{"compound": "oxygen interstitial near the heterointerface of an amorphous HfO₂ film on amorphous In₂O₃", "system": "6.8 Å into the amorphous In2O3 from interface 1, bonded to 1 In + 2 O at charge +2, bonded to 4 In at charge -2", "method": "TASK", "remark": "one site in one model; a metastable level in HSE06; the glass itself may hold the carrier; the defect moves or rebonds away from this site; its depth differs with its charge; the same calculation in HSE06 missed its lab check", "Fermi level above the amorphous In₂O₃ VBM at which charge states +2 and +1 have equal formation energy [eV]": 0.94}